The reaction O-TaCl2(OH)2* + H2O → O-TaCl(OH)3* + HCl (co-reactant's ligand exchange; following O-H* + TaCl5 → O-TaCl4* + HCl and then O-TaCl4* + H2O → O-TaCl3(OH)* + HCl and then O-TaCl3(OH)* + H2O → O-TaCl2(OH)2* + HCl; the grafted Ta is bonded to one O and one OH of the surface) on hydroxylated α-cristobalite SiO₂(101) (single silanols, 4.9 OH/nm²) (in-plane supercell area of 1.63 nm²) was studied in RPBE//r2SCAN+rVV10 (remark: r2SCAN+rVV10 missed its lab check on barriers; the saddle may be that of another motion), where its energy barrier relative to the adsorbed reactants equals 0.47 eV, its E_TS relative to the separated reactants equals 0.13 eV, its back-reaction barrier from the surface-bound products equals 0.01 eV and its overall kinetic barrier (largest E_later − E_earlier over all pairs of states, counting desorption) equals 0.64 eV.

The etch step (*N)2SiF2 + HF(g) → (*N)SiF3 + *NH (HF breaking the Si-N back bond; once the site has reacted with 1 HF) on amorphous Si₃N₄ surface terminated with 4.3 NH₂ and 4.3 NH per nm² (Si site with initial bond lengths Si-F 1.59, 1.60 Å and Si-N 1.72, 1.73 Å, breaking the 1.72 Å bond, 1.16 nm² cell) was studied in HSE06-D3(BJ)//r2SCAN+rVV10 (remark: r2SCAN+rVV10 missed its lab check on barriers; its edge-sharing tetrahedra may be unusually reactive; one patch of a glass that a learned potential made; one site of one small amorphous model; the surface is metastable, as it has a lower form), where its activation barrier relative to the adsorbed reactants equals 1.44 eV, its barrier height relative to the separated reactants equals 0.68 eV and its backward barrier equals 1.64 eV.

The etch step (*Si)(*SiH)2SiF + HF(g) + H2O(g) → (*Si)(*SiH)SiF2 + *SiH2 + H2O(g) (HF breaking the Si-Si chain bond, with H2O as the proton's relay) on Si(110) surface with each topmost Si atom bonded to one H atom (simulation cell of 1.25 nm²) was studied in r2SCAN+rVV10 (remark: this method missed its lab check on barriers; a lower path may exist), where its activation barrier relative to the adsorbed reactants equals 1.75 eV, its barrier height relative to the separated reactants equals 0.91 eV and its energy barrier for the back reaction from the adsorbed product complex equals 1.52 eV.

Within rev-vdW-DF2//r2SCAN+rVV10, the reaction SiH2Br2(g) → SiH2Br* + Br* (dissociative adsorption; SiH2Br goes to the Ge rest atom and Br to the Ge adatom) at an adatom and the nearest rest atom (bare Ge and bare Ge) on clean Ge(111)-(2×2) adatom reconstruction (A = 1.66 nm² per surface cell) (remark: r2SCAN+rVV10 missed its lab check on barriers) is found to have an activation barrier relative to the adsorbed state of 0.32 eV, a transition state energy with respect to the isolated reactants of -0.11 eV, a reverse activation barrier E_a(rev) of 0.95 eV and an overall barrier height, largest energy difference between any state and a later, higher one of 0.32 eV.

The reaction SiHCl2* → SiHCl* + Cl* (decomposition of an adsorbed fragment; the group's Cl moves to a surface Si atom that is three or more bonds from its site, and its Si atom bonds to a surface Si atom that is two bonds from its site) at the two atoms of one dimer (Si-SiHCl2 and Si-H) on otherwise clean 2×1 surface of fully strained Si₀.₅Ge₀.₅(001) on Si, in-plane strain −2.0% (A = 2.36 nm² per surface cell) was studied in r2SCAN+rVV10 (remark: this method missed its lab check on barriers; a state with two lone dangling bonds may have a lower, spin-polarized form; one random arrangement of the alloy), where its activation barrier equals 0.64 eV and its reverse activation barrier E_a(rev) equals 1.23 eV.

Within HSE06-D3(BJ)//r2SCAN+rVV10, the ligand transfer O* + BF3 → O-BF2* + F*, which hands F to a top Al atom (originally bonded to 3 O) on bare (0001) face of alpha-phase Al₂O₃ (surface area of 1.37 nm² per cell) (remark: not checked against measurements) is found to have an activation barrier relative to the adsorbed state of 0.07 eV, a TS energy relative to separated reactants of -1.55 eV and a maximum energy climb along the reaction path, from any state to a later one of 0.07 eV.

Within RPBE//r2SCAN+rVV10, the reaction O-H* + Mn(EtCp)2 → O-Mn(EtCp)* + EtCpH (first ligand exchange) on m-HfO₂(1̄11) surface with mixed hydroxylation, 2.3 bridging and 2.3 terminal OH per nm² (A = 1.31 nm² per surface cell) (remark: r2SCAN+rVV10 missed its lab check on barriers; a lower path may exist; crowded by its periodic images) is found to have an activation barrier relative to the adsorbed state of 0.72 eV and a reverse barrier height with respect to the products in their adsorbed state of 0.75 eV.

The ligand transfer F* + AlCl(CH3)2 → Cl* + AlF(CH3)2, which hands Cl to a top Ni atom (originally bonded to 5 F) on (110) NiF₂ (surface area of 1.20 nm² per cell) was studied in HSE06-D3(BJ)//r2SCAN+rVV10 (remark: r2SCAN+rVV10 missed its lab check on barriers; no saddle was found; the ligand ends on another atom), where its activation barrier relative to the adsorbed state equals 1.48 eV.